formula, space group, system, theory, remark, CBM depth below vacuum [eV]
AcBr₂I(010) slab, Cmcm, film thickness 12.2 Å, DFT (PBEsol), -, 3.55
Au₃In₄Bi₃(112̄0) slab, P3m1, film thickness 4.4 Å, HSE06 hybrid DFT, doubtful, 3.85
AlAsSiS, -, 2D sheet, HSE12s, doubtful, 3.92
KSnH(010) slab, P2₁/m, film thickness 11.4 Å, r2SCAN+SOC, -, 2.60
Na₂CdSiSe₄(100) slab, I4̄, film thickness 13.4 Å, HSEsol, -, 3.42
Sn₃PtS₈, R3̄m, "2D sheet, 2L", TM, -, 5.02
LiSrP(112̄0) slab, P6₃/mmc, film thickness 6.5 Å, DFT (PBEsol), -, 2.97
As2Se3, P-3m1, "sheet, 2 layers", rVV10, -, 4.98
ordered In₀.₅Ga₀.₅Sb(110) slab, Pmn2₁, film thickness 8.7 Å, HLE17, -, 4.95
K₂PdS₂(100) slab, Pbam, film thickness 10.2 Å, DFT (PBEsol), -, 3.53
AgNO₃(001) slab, P2₁2₁2, film thickness 20.4 Å, HSE06 hybrid DFT, -, 3.67
WV₂O₆(100) slab, P4₂/mnm, film thickness 9.3 Å, HSE06 hybrid DFT, "doubtful: the run may have ended in a false, metastable or unconverged electronic or spin state", 5.82
LiSb3O4Cl2, Amm2, "(110) surface, 7.5 Å film", HISS, -, 2.95
HfSn2S3Se3, R3, "sheet, 1 layer", rVV10, doubtful, 5.79
VCdI4, C2/m, "sheet, 1 layer", HSE12s, -, 3.88
CsAcS₂(112̄0) slab, R3̄m, film thickness 4.4 Å, HSEsol, -, 1.61
ordered Hg₀.₈Zn₀.₂S(100) slab, I4̄m2, film thickness 4.1 Å, DFT (PBEsol), -, 4.22
HgS(101) slab, P4₂/mnm, film thickness 14.4 Å, HSEsol+SOC, -, 3.65
CaMgSbI, R3̄m, "2D sheet, layer count 1", PBEsol+D3, -, 3.48
Ti₂RuNiSb₂(110) slab, I4̄2d, film thickness 10.6 Å, r2SCAN+rVV10, -, 4.14
Sr2ZnNBi, P21/m, "(010) surface, 6.3 Å film", HSE06 hybrid DFT, doubtful, 2.77
CsK2Cl3, Immm, "(010) surface, 13.1 Å film", HSE12, -, 0.80
Lu2S2Te, Immm, "(010) surface, 10.4 Å film", DFT-LDA, -, 3.90
Cu₂HgSiSeTe₃(010) slab, Cm, film thickness 8.5 Å, DFT (PBEsol), "doubtful: the cells may differ in a second way, such as a distortion that only some of them made, so their differences needn't come from the stated change", 4.22
YSbS3, P21/m, "(010) surface, 8.1 Å film", DFT (PBEsol), -, 4.11
CuBSSe, Cc, "(010) surface, 14.4 Å film", r2SCAN meta-GGA, -, 3.88
γ-CsPbI₃(001) slab, Pnma, film thickness 8.8 Å, DFT (PBEsol), -, 3.10
SrPbSe₂(112̄0) slab, R3̄m, film thickness 6.5 Å, DFT (PBEsol), -, 3.43
ordered Hf₀.₆Ti₀.₄S₂, -, "Se_S defect (site 3 of 5) in a sheet, 1 out of 20", vdW-DF, -, 5.62
KCl₃(001) slab, P1̄, film thickness 22.8 Å, mTASK, -, 4.01
BaTlSb(112̄0) slab, P6₃mc, film thickness 9.7 Å, PBEsol+D3, -, 2.75
PbSnSTe(010) slab, Cm, film thickness 8.6 Å, r2SCAN+rVV10, -, 3.66